First-principles data

At the DFT (PBEsol) level, an NbOI2-type monolayer of TaOClI (Cl and I on alternate bridges, with the metals paired across Cl) (relaxed from a polar start) (remark: not checked against measurements; it has no polar well) shows a lattice constant along the metal-oxygen chain axis of 3.852 Å, a lattice constant along the halogen-bridged axis of 7.097 Å, a thickness between its outer atomic planes of 3.90 Å and a metal dimerization (long minus short metal-metal distance across the halogen bridges) of 1.283 Å.